DFT results

Crystal & Case & Method & Remark & Result \\
\hline
bare (111)-oriented aluminum surface & ordered monolayer of the alkyne C10H18 (R-C≡CH → RCC* + ½ H2, R = octyl), 4.84 × 10¹⁴ molecules/cm², 1 per cell & rev-vdW-DF2 & this kind of calculation missed its lab check; such changes were mostly too negative; a thicker slab binds a little more weakly & work function difference (coated minus uncoated) -1.44 eV \\
α-quartz SiO2(0001) with 9.7 geminal silanols per nm² & etch step (*O)SiF3 + PF3(g) → *OPF2 + SiF4(g) (PF3 breaking the last Si-O back bond; once the site has reacted with 1 HF), 1.44 nm² cell & r2SCAN+rVV10 & not checked against measurements & pre-reaction adsorption energy (negative = favorable) -0.23 eV; E_rxn (non-interacting products minus non-interacting reactants) 0.39 eV; rxn energy (sep. reactants → sep. products, best site found) 0.11 eV; ΔE (separated reactants → adsorbed products) 0.07 eV \\